Computed values

| Crystal | Space group | Case | Functional | Remark | Result |
|---|---|---|---|---|---|
| WMo₂Si₆ | C222 | (001) surface plane, 13.1 Å film | PBE | - | E_vac − E_F 4.16 eV |
| GaAlPSb | P3m1 | (112̄0) surface plane, 4.1 Å film | HSE06 | - | ionization potential (IP) 5.89 eV |
| Sc₂YN₃ | I4/mmm | (110) surface plane, 4.6 Å film | PBE | - | electron affinity χ 2.33 eV |
| SnPtSe₄ | P2/m | free-standing 2D crystal, 2 layers | LDA | - | electron affinity χ 4.92 eV |
| orthorhombic OsB₂ | Pmmn | Mn(Os) defect, 1 in 8 | PBEsol | - | energy of substitution -0.83 eV |
| MgZnO₂ | Pmn2₁ | (100) surface plane, 6.6 Å film | PBE+D3 | - | electron affinity χ 3.73 eV |
| GaAlTe2 | P3m1 | - | PBE+D3 | doubtful: it includes the strain energy of another functional's geometry | heat of formation -0.37 eV per atom |
| ZnAl2 | P-3m1 | Ga substituting for Zn, under -3% of biaxial strain in the (0001) plane ({111} on the underlying cubic axes), 1 in 9 | PBE | - | energy of substitution 0.15 eV |
| CoNi | P4/mmm | (110) surface plane, 5.2 Å film | LDA (VWN) | doubtful: it includes the strain energy of another functional's geometry | surface energy 3.12 J m-2 |
| LaIrNiAs₂ | P4/nmm | (100) surface plane, 8.7 Å film | PBEsol | - | calculated band gap 0.00 eV |
| CoNiSi2 | Pmn21 | (100) surface, 6.3 Å film | PET-OMat-S (machine-learned potential) | - | surface energy 1.90 J m-2 |
| MgSc₃ | Imm2 | - | LDA | - | average DOS within approximately ±0.4 eV of the Fermi level 1.559 states/eV per atom |